Computed values

r2SCAN+rVV10 predicts that the reaction SiHCl(g) + H* → SiH2Cl* (insertion in a surface bond) at a surface Si atom on Si(110) surface covered with adsorbed hydrogen (1.25 nm² cell) has a R(Si-Si) in the transition-state geometry, new bond of 2.38 Å, a TS distance between the Si and H atoms that become bonded of 1.67 Å, a d(Si–H) at the TS (bond cleaved) of 1.78 Å and a lower bound on the imaginary frequency of the transition state of 287 1/cm.

r2SCAN+rVV10 gives the reaction Si2H6(g) → Si2H5* + H* (dissociative adsorption) at the two atoms of one dimer (bare Si and bare Si) on clean Si(001)-2×1, with one C atom in the nearest like top site that isn't bonded to the site (2.36 nm² cell) a R(Si-Si) in the transition-state geometry, new bond of 2.83 Å, a TS distance between the H and Si atoms that become bonded of 1.60 Å, a d(Si–H) at the TS (bond cleaved) of 1.73 Å and a lower bound on the imaginary frequency of the transition state of 125 1/cm.